| formula | system | method | remark | KIE (k_H/k_D) of the forward reaction at 125 °C | KIE (k_H/k_D) of the forward reaction at 400 °C |
|---|---|---|---|---|---|
| regular Si-Si bond site in the near-interface region of SiO₂ on (001)-oriented Si₀.₅Ge₀.₅ pseudomorphically strained to Si | 1.6 Å into the Si0.5Ge0.5 from interface 1, total charge 0, reaction: Si-Si + NH3 → Si-NH2 + H-Si | r²SCAN + harmonic transition-state theory | one path at one site in one model; an end point may not be fully relaxed; the start differs between HSE06 and r2SCAN; only H's modes are counted; no tunnelling; not checked against measurements | 4.5 | 2.6 |
| Ge dangling bond with three Ge back-bonds in the near-interface region of Ge(001) covered by GeO₂ | 0.9 Å into the Ge from interface 1, total charge 0, reaction: among the atoms of Ge• + NH3, a step that breaks Ge-Ge and N-H and forms Ge-H and Ge-N | r²SCAN + harmonic transition-state theory | one path at one site in one model; a more direct path may be much lower; may include a change elsewhere in the stack; more than one step, with one saddle converged; only H's modes are counted; no tunnelling; not checked against measurements | 5.3 | 2.7 |